Calculated properties

| formula | symmetry | case | method | repulsion U of the 4f shell by constrained occupation [eV] |
|---|---|---|---|---|
| rock-salt EuS | Fm-3m | valence: 2 | PBEsol | 6.60 |